{"formula": "GeMg2O6Zr", "sg": "R3", "xc": "PBEsol", "bulk modulus [GPa]": 185}
{"formula": "Ge7Y3", "sg": "Cmmm", "case": "biaxially strained by +2.4% in the (001) plane", "xc": "r2SCAN", "volume [Å³ per atom]": 21.2}
{"formula": "cubic perovskite cesium magnesium fluoride", "case": "starting from the Pm-3m structure", "xc": "HSE06", "formation energy [eV per atom]": -3.28}
{"formula": "Al3B2Sb5", "sg": "I-4m2", "case": "-3% biaxial strain in the (001) plane", "xc": "PBEsol", "volume [Å³ per atom]": 23.5}
{"formula": "MgZn3S4", "sg": "P-43m", "xc": "r²SCAN+SOC", "electron effective mass [electron masses]": 0.21}
{"formula": "carbon disulfide", "sg": "P4_2/mnm", "case": "at p = 2 GPa", "xc": "LDA", "volume [Å³ per atom]": 19.1}
{"formula": "In2Rh6SnTi3", "sg": "Immm", "xc": "r2SCAN", "density of states within about 0.4 eV of the Fermi level [states/eV per atom]": 0.410}
{"formula": "Pt2SnU", "sg": "P6_3/mmc", "case": "biaxially strained by +1.6% in the (0001) plane", "xc": "LDA", "volume [Å³ per atom]": 20.8}